Computed values

NbI5(ads) on NbSi2(10-12) (Si-term., 3.3 N(CH3)2/nm² preadsorbed) (1.53 nm² cell) was studied in rev-vdW-DF2 (remark: the search may have missed a lower arrangement of the layer), where its shortest Nb–Si bond length between adsorbate and surface equals 2.66 angstrom, its shortest Nb_ads–Nb_surf distance equals 3.38 angstrom, its shortest I–Nb bond length between adsorbate and surface equals 2.91 angstrom, its shortest I–Si bond length between adsorbate and surface equals 2.85 angstrom and its length of the longest Nb-I bond within the adsorbed species equals 3.02 angstrom.